| Formula | Space group | Case | Method | Remark | ¹¹B isotropic HFCC [MHz] | ¹¹B anisotropic hyperfine constant b (A∥ = a + 2b) [MHz] |
|---|---|---|---|---|---|---|
| BN | F-43m | C on N's site next to C on N's site, charge -1, spin 1/2, about C2v symmetry, nucleus: B with 4 N at 1.56 to 1.57 Å, 3.97 Å from the atom with the most spin, mean of 2 alike | r2SCAN on HSE06 geometries | in a test radical the isotropic part was over 25% off the all-electron value | 2.93 | 1.06 |